DFT results

Formula, Space group, Method, Calculated bandgap [eV]
MgZnSe2, Pmc21, revPBE0, 3.71